{"compound": "NiPtAg2", "space_group": "#99", "method": "r²SCAN", "Fermi-level DOS including spin-orbit effects [per eV per atom]": 0.69}
{"compound": "La4GeAsI2", "space_group": "P2/m", "method": "r²SCAN+rVV10", "Fermi-level DOS including spin-orbit effects [per eV per atom]": 0.49}
{"compound": "PtAu14Sn", "space_group": "#38", "method": "r²SCAN", "Fermi-level DOS including spin-orbit effects [per eV per atom]": 0.36}
{"compound": "La5CuPb3", "space_group": "#193", "method": "r²SCAN", "Fermi-level DOS including spin-orbit effects [per eV per atom]": 0.71}
{"compound": "Sr8RhAgAu2", "space_group": "#10", "method": "r²SCAN", "Fermi-level DOS including spin-orbit effects [per eV per atom]": 0.63}
{"compound": "VW2Al", "space_group": "#131", "method": "r²SCAN", "Fermi-level DOS including spin-orbit effects [per eV per atom]": 0.38, "binding energy per atom relative to free atoms (SOC included) [eV atom⁻¹]": 5.99}
{"compound": "Co3Ni12Ir", "space_group": "#123", "method": "r²SCAN", "Fermi-level DOS including spin-orbit effects [per eV per atom]": 1.09, "binding energy per atom relative to free atoms (SOC included) [eV atom⁻¹]": 4.67}
{"compound": "Ir3Te2Se4", "space_group": "#12", "method": "r²SCAN", "Fermi-level DOS including spin-orbit effects [per eV per atom]": 0.31}